Task: estimate the MS1 result for ordered Cd$_{0.25}$Zn$_{0.75}$S in No. 38 ((001) plane strained biaxially by +0.8%).
Answer: energy difference ΔE with respect to the unstrained lattice 0.680 meV/atom and ⟨σ$_{∥}$⟩ (tension positive) 0.624 GPa

Q: What does r²SCAN give for K2AgSbO4 in I-4 (+2% biaxial strain in the (001) plane)?
A: The energy difference ΔE with respect to the unstrained lattice is 3.517 meV/atom and the ⟨σ$_{∥}$⟩ (tension positive) is 1.568 GPa.

Task: estimate the vdW-DF-cx result for KAgF$_{2}$ in No. 194 ((11$\bar{2}$0) plane strained biaxially by -1.5%).
Answer: energy difference ΔE with respect to the unstrained lattice 1.310 meV/atom and ⟨σ$_{∥}$⟩ (tension positive) -0.862 GPa

Task: estimate the SCAN result for LiNbO3-type magnesium titanate in No. 161 (uniaxial strain ε = -1% along [0001]).
Answer: energy difference ΔE with respect to the unstrained lattice 0.834 meV/atom and applied uniaxial stress (σ > 0 for tension) -2.563 GPa

Task: estimate the PET-OMat-S (machine-learned potential) result for Cu3Au-type PtNi$_{3}$ ((110) plane strained biaxially by -1%).
Answer: energy difference ΔE with respect to the unstrained lattice 2.774 meV/atom and ⟨σ$_{∥}$⟩ (tension positive) -3.667 GPa

Q: What does BEEF-vdW give for strontium aluminum niobate (Sr$_{2}$AlNbO$_{6}$) in No. 87 (uniaxial strain ε = +2.4% along [110]) (remark: doubtful)?
A: The energy difference ΔE with respect to the unstrained lattice is 4.109 meV/atom and the applied uniaxial stress (σ > 0 for tension) is 4.502 GPa.

Task: estimate the r²SCAN result for Lu$_{2}$C$_{3}$N$_{6}$ in No. 155 ((10$\bar{1}$0) plane strained biaxially by +1.5%).
Answer: energy difference ΔE with respect to the unstrained lattice 3.824 meV/atom and ⟨σ$_{∥}$⟩ (tension positive) 2.743 GPa

Q: What does PET-MAD-S 1.6 (machine-learned potential) give for K$_{2}$HfH$_{6}$ in No. 189 ((0001) plane strained biaxially by +1.5%, remaining dimensions unchanged)?
A: The energy difference ΔE with respect to the unstrained lattice is 1.626 meV/atom and the ⟨σ$_{∥}$⟩ (tension positive) is 1.363 GPa.

Q: What does Tersoff (force field) give for Si$_{3}$C in No. 44 ((001) plane strained biaxially by -3%)?
A: The energy difference ΔE with respect to the unstrained lattice is 25.53 meV/atom and the ⟨σ$_{∥}$⟩ (tension positive) is -9.614 GPa.

Task: estimate the DFT-LDA result for LiCa$_{2}$PSe in No. 123 ((001) plane strained biaxially by -1.5%).
Answer: energy difference ΔE with respect to the unstrained lattice 5.090 meV/atom and ⟨σ$_{∥}$⟩ (tension positive) -2.295 GPa

Q: What does PET-OMat-S (machine-learned potential) give for Sc$_{2}$InN$_{3}$ in No. 164 (uniaxial strain ε = -0.5% along [0001])?
A: The energy difference ΔE with respect to the unstrained lattice is 0.303 meV/atom and the applied uniaxial stress (σ > 0 for tension) is -1.576 GPa.

Task: estimate the SevenNet-0 (machine-learned potential) result for Ti$_{5}$Ga in No. 65 (uniaxial strain ε = +1% along [001]) (remark: doubtful: it relaxed to a cell whose proportions differ from the given one's by over 8%).
Answer: energy difference ΔE with respect to the unstrained lattice 0.152 meV/atom and applied uniaxial stress (σ > 0 for tension) 0.283 GPa

Q: What does PET-OMat-S (machine-learned potential) give for dicobalt carbide (Co$_{2}$C) in No. 58 ((001) plane strained biaxially by -2.25%, remaining dimensions unchanged)?
A: The energy difference ΔE with respect to the unstrained lattice is 17.36 meV/atom and the ⟨σ$_{∥}$⟩ (tension positive) is -14.41 GPa.

Q: What does DFT-LDA give for RbInSe in No. 63 (uniaxial strain ε = +2% along [010])?
A: The energy difference ΔE with respect to the unstrained lattice is 1.771 meV/atom and the applied uniaxial stress (σ > 0 for tension) is 0.872 GPa.

Task: estimate the r²SCAN+rVV10 result for InSbGeTe$_{4}$ in No. 160 ((0001) plane strained biaxially by +1%).
Answer: energy difference ΔE with respect to the unstrained lattice 1.586 meV/atom and ⟨σ$_{∥}$⟩ (tension positive) 0.810 GPa

Q: What does PET-OMat-S (machine-learned potential) give for zincblende magnesium telluride ((001) plane strained biaxially by +1.6%)?
A: The energy difference ΔE with respect to the unstrained lattice is 1.381 meV/atom and the ⟨σ$_{∥}$⟩ (tension positive) is 0.441 GPa.

Q: What does r²SCAN+D3(BJ) give for Ga2AsSb in P3m1 (-1.2% uniaxial strain along [11-20])?
A: The energy difference ΔE with respect to the unstrained lattice is 1.018 meV/atom and the applied uniaxial stress (σ > 0 for tension) is -1.122 GPa.

Q: What does GGA-PBEsol give for Cu$_{2}$ZnSnS$_{3}$Se in No. 1 (+2% strain along the [010] axis, no transverse cell relaxation)?
A: The energy difference ΔE with respect to the unstrained lattice is 2.451 meV/atom and the applied uniaxial stress (σ > 0 for tension) is 1.926 GPa.

Task: estimate the DFT-LDA result for Mg$_{2}$CdZn$_{3}$O$_{6}$ in No. 156 ((10$\bar{1}$0) plane strained biaxially by +1.6%).
Answer: energy difference ΔE with respect to the unstrained lattice 5.254 meV/atom and ⟨σ$_{∥}$⟩ (tension positive) 5.292 GPa

Task: estimate the SCAN+rVV10 result for Pb2CdSnSe4 in R3m (-1.6% uniaxial strain along [0001]).
Answer: energy difference ΔE with respect to the unstrained lattice 1.301 meV/atom and applied uniaxial stress (σ > 0 for tension) -0.758 GPa

Task: estimate the r²SCAN result for ordered Cd$_{0.75}$Hg$_{0.25}$S$_{0.5}$Te$_{0.5}$ in No. 156 (uniaxial strain ε = +1% along [0001]).
Answer: energy difference ΔE with respect to the unstrained lattice 0.561 meV/atom and applied uniaxial stress (σ > 0 for tension) 0.597 GPa

Q: What does vdW-DF-cx give for silicon ditelluride (SiTe$_{2}$) in No. 72 ((001) plane strained biaxially by +0.75%)?
A: The energy difference ΔE with respect to the unstrained lattice is 0.437 meV/atom and the ⟨σ$_{∥}$⟩ (tension positive) is 0.289 GPa.

Q: What does HSE give for Ag$_{2}$BiAsO$_{6}$ in No. 5 (uniaxial strain ε = +1.2% along [100])?
A: The energy difference ΔE with respect to the unstrained lattice is 0.960 meV/atom and the applied uniaxial stress (σ > 0 for tension) is 1.873 GPa.

Q: What does r²SCAN give for Br6 K2 La1 Rb1 in #146 (-0.5% biaxial strain in the (0001) plane)?
A: The energy difference ΔE with respect to the unstrained lattice is 0.121 meV/atom and the ⟨σ$_{∥}$⟩ (tension positive) is -0.092 GPa.